crystal & symmetry & case & functional & remark & result \\
\hline
HgCr$_{2}$O$_{4}$ (mercury chromite) & I4$_{1}$/amd & biaxial ε$_{∥}$ = -2%, (100) plane & PET-OMat-S (machine-learned potential) & doubtful & elastic strain energy 6.754 meV atom⁻¹; average of the two in-plane principal stresses (tension taken as positive) -4.619 GPa \\
WAlO$_{4}$ & Cmmm & biaxial ε$_{∥}$ = +1.5%, (001) plane & PBEsol & - & computed bandgap energy 0.00 eV \\
LiLuPtGe & F-43m & at the lattice parameters of LiLuNiGe & HSEsol & - & computed minimum direct band gap 2.091 eV \\
NiTlSe & C2/m & - & PBEsol & - & formation energy -0.20 eV/atom \\